Simulation summary

NiSn2 in Fm-3m was studied in r2SCAN+rVV10 (remark: doubtful), where its mean density of states in a window of roughly ±0.4 eV centred on E_F equals 0.331 states/eV per atom.
La2 Mg1 O6 Zr1 in R3 was studied in DFT-PBEsol, where its conduction-band effective mass equals 2.32 m_0.
Within PET-OMAD-S+D3(BJ) (machine-learned potential), P1 Pd1 Y1 in F-43m is found to have a lowest ω_opt(Γ) (< 0 if imaginary) of 191.2 cm⁻¹, an average κ_L at room temperature of 6.246 W m⁻¹ K⁻¹ and an average κ_L at room temperature (isotopically pure) of 6.282 W m⁻¹ K⁻¹.
As7 Ga5 In2 in R3m was studied in PBE0, where its computed direct band gap equals 1.271 eV.
Within DFT-r2SCAN, Ag4 Cl5 Na1 in I4/mmm (+0.75% uniaxial strain along [001]) is found to have a lowest ω_opt(Γ) (< 0 if imaginary) of 23.70 cm⁻¹.
Mn1 O6 Pd1 Sr4 in C2/m was studied in PET-OMat-S (machine-learned potential) (remark: doubtful: the cell and its end members may not have kept one structure), where its excess enthalpy over a mechanical mixture of Immm Sr2MnO3 and Immm Sr2PdO3 equals -29.96 meV atom⁻¹.
SrPb3S4 in R-3m (-1% uniaxial strain along [1-100]) was studied in DFT-r2SCAN, where its lowest ω_opt(Γ) (< 0 if imaginary) equals 33.02 cm⁻¹.
Within DFT-PBEsol, HfZrGe2O8 in I-4m2 (-1.5% biaxial strain in the (100) plane) (remark: without LO-TO splitting) is found to have a highest optical phonon frequency at Γ of 921 cm⁻¹.
Ta3 Tl1 in P4/mmm (at 4.5 GPa) was studied in HISS, where its computed E_gap equals 0.0 eV.
Mo1 Ru3 in Pmmn was studied in DFT-HSE06 (remark: doubtful: it includes the strain energy of another functional's geometry), where its relative energy E_rel (reference: P63/mmc structure) equals 14.81 meV atom⁻¹.
Cd3N2 (cadmium nitride) in P-3m1 (on the lattice of Ca3N2) was studied in r2SCAN+D3(BJ), where its mean density of states in a window of roughly ±0.2 eV centred on E_F equals 0.097 states/eV per atom.
Within DFT-HSE06, Al2 Ga3 N5 in I-4m2 is found to have a volume per atom of 11 A^3/atom.
Within DFT-HSE06, Zr3InB in Pm-3m is found to have a ΔE_f of -0.5 eV per atom.
Within DFT-r2SCAN, Al2 La1 Ru2 in I4/mmm is found to have a mean density of states in a window of roughly ±0.2 eV centred on E_F of 0.513 states/eV per atom, an isotropically averaged Drude plasma energy of 3.803 eV, an unscreened plasma energy in the basal plane of 3.172 eV, a c-axis Drude plasma frequency of 4.824 eV, a direction-averaged resistivity scaling figure of merit (ρ_0λ) of 15.76 10⁻¹⁶ Ω m² and a ρλ perpendicular to the c-axis of 22.27 10⁻¹⁶ Ω m².
Within DFT-HSE06, La3In2Ga in P-3m1 (+1.5% uniaxial strain along [11-20]) is found to have a computed E_gap of 0.0 eV.
Within DFT-PBEsol, Cl2 Cs2 F4 Ti1 in C2/m (-1.6% biaxial strain in the (001) plane) (remark: doubtful) is found to have a unit-cell parameter c of 7.229 angstrom and a strain component in the direction normal to (001) of 1.690 %.